{"formula": "NF₃ on clean β-Si₃N₄(0001)", "case": "0.67 intact molecules per nm²", "xc": "r2SCAN+rVV10", "remark": "the surface is metastable, as it has a lower form; at best metastable, as a reacted form is lower in r2SCAN+rVV10", "shortest bond from adsorbate N to surface Si [Å]": 2.16, "largest change in F-N bond length on adsorption [Å]": -0.038}